The 193Ir Mössbauer spectrum of YCoIrSi2 (I-4m2) was studied in r²SCAN, where its isomer shift against Ir metal (Ir) equals 0.52 mm/s.